Simulation summary

Ge1 Ni3 Pd3 Si5 in P4mm (-1.2% axial strain in the [110] direction) was studied in r2SCAN+rVV10, where its average DOS within approximately ±0.4 eV of the Fermi level equals 0.277 states/eV per atom, its energy difference ΔE with respect to the unstrained lattice equals 1.509 meV per atom and its uniaxial normal stress (compression negative) equals -3.085 GPa.
Within HSE06 hybrid DFT, Co4 Ni1 Si9 W1 in R3m (-3.6% axial strain in the [1-100] direction) is found to have an average DOS within approximately ±0.4 eV of the Fermi level of 0.259 states/eV per atom.
Within GGA-PBEsol, Cr3 Hf2 N6 Nb1 in P3m1 is found to have an average DOS within approximately ±0.4 eV of the Fermi level of 0.411 states/eV per atom, a spin polarization near the Fermi level of 13.96 % and a maximum spin magnetic moment on a single atom of 2.387 μB.
Pt2S2SeTe in P21/m (at 2 GPa) was studied in DFT-LDA, where its average DOS within approximately ±0.4 eV of the Fermi level equals 0.287 states/eV per atom.
Ge2 Ni2 Pt5 Si2 in P3m1 was studied in r2SCAN-L, where its average DOS within approximately ±0.4 eV of the Fermi level equals 0.374 states/eV per atom.
Nb3Si4C7 in R3m was studied in SOGGA, where its average DOS within approximately ±0.4 eV of the Fermi level equals 0.368 states/eV per atom.
Within r2SCAN+rVV10, C₁₈H₁₀F₂N₂O₄ in P-1 (at 3 GPa) is found to have an average DOS within approximately ±0.4 eV of the Fermi level of 0.075 states/eV per atom.
Within r2SCAN meta-GGA, Ba2 Fe2 O7 in Fd-3m (remark: doubtful: the cells may be in different spin or electronic states, so their differences needn't come from the stated change) is found to have an average DOS within approximately ±0.4 eV of the Fermi level of 0.509 states/eV per atom, a spin polarization near the Fermi level of 25.04 % and a maximum spin magnetic moment on a single atom of 2.898 μB.